First-principles data

Within r2SCAN, an O atom (bonded to 1 In and 2 Zn; to 2 In and 2 Zn without the defect; 2.94 Å from the defect) at an O vacancy holding one H (charge -1; as H on metal; the missing O was bonded to 1 In, 1 Ga and 2 Zn; nearest metals Zn at 1.9 Å, Ga at 1.9 Å, In at 2.3 Å, Zn at 2.4 Å and Ga at 3.5 Å) in amorphous InGaZnO4 with a low mass density of 5.53 g cm⁻³ (remark: such values missed their lab check; a learned potential made the glass; it may ionize in a larger cell; metals trap two of the electrons, and in HSE06 such forms are almost never as stable as charge +1) is found to have a ¹⁷O quadrupolar coupling constant C_Q of 5.13 MHz and an asymmetry η_Q of the quadrupole coupling tensor of 0.17.